Computed values

PBE (216 sites) and PyCCE gives the negatively charged NV center with three side-site silicon atoms in diamond strained by (+2%, +2%, 0%) with carbon-13 at 0.5% and silicon-29 at 10% abundance an a_iso(¹³C) at C1 of 127 MHz, an average number of nuclear-spin memories per center of 0.430, a Ramsey decay time of 3.78 µs and a transverse relaxation time T_2 of 2.01 ms.